Simulation summary

According to r2SCAN+U, ScCr2VO6 in R3 has a hole effective density of states (Nv) at room temperature of 1.2e+21 cm^-3, an energy offset ΔE to the next same-spin valence band of 0.00 eV and a depth of the opposite-spin valence-band top below the VBM of 1.01 eV.
According to DFT (r2SCAN), Ca₃RhO₆ in No. 148 has a hole effective density of states (Nv) at room temperature of 1e+21 cm^-3, an energy offset ΔE to the next same-spin valence band of 0.00 eV and a depth of the opposite-spin valence-band top below the VBM of 0.05 eV.
At the r2SCAN+U level, Eu₂Fe(BO₃)₂ in No. 12 shows a hole effective density of states (Nv) at room temperature of 8.3e+20 cm^-3 and an energy offset ΔE to the next same-spin valence band of 0.00 eV.
At the r2SCAN+U+rVV10 level, Na₂TlMnCl₈ in No. 2 shows a hole effective density of states (Nv) at room temperature of 2.1e+20 cm^-3, an energy offset ΔE to the next same-spin valence band of 0.14 eV and a depth of the opposite-spin valence-band top below the VBM of 0.28 eV.
According to DFT (r2SCAN), RaPuF₆ in No. 166 has a hole effective density of states (Nv) at room temperature of 1.4e+21 cm^-3, an energy offset ΔE to the next same-spin valence band of 0.24 eV and a depth of the opposite-spin valence-band top below the VBM of 2.58 eV.
According to DFT (r2SCAN), AmCm(PO₄)₂ in No. 119 has a hole effective density of states (Nv) at room temperature of 8.3e+20 cm^-3, an energy offset ΔE to the next same-spin valence band of 0.00 eV and a depth of the opposite-spin valence-band top below the VBM of 1.39 eV.
At the r2SCAN+U+rVV10 level, Cs3Rb3VBr8 in R-3m shows a hole effective density of states (Nv) at room temperature of 1.2e+21 cm^-3, an energy offset ΔE to the next same-spin valence band of 0.00 eV and a depth of the opposite-spin valence-band top below the VBM of 1.62 eV.
At the r2SCAN+U level, NiNb₃(PO₄)₆ in No. 1 shows a hole effective density of states (Nv) at room temperature of 3.8e+20 cm^-3, an energy offset ΔE to the next same-spin valence band of 0.23 eV and a depth of the opposite-spin valence-band top below the VBM of 0.29 eV.